First-principles data

r²SCAN ΔSCF on r²SCAN+rVV10 geometries gives a C atom (bonded to 3 H and C; 2.5 Å above the adsorbate-free surface's top heavy atom) of intact adsorbed acetylacetone (enol) on hydroxyl-covered monoclinic HfO₂(001) with a bridging OH density of 7.6 × 10¹⁴ cm⁻² (0.95 nm⁻² coverage) (remark: its lab check passed, but had no case like this; at best metastable, as a reacted form is lower) a BE(C 1s) relative to E_vac of the surface prior to adsorption (single-line experimental calibration) of 290.11 eV.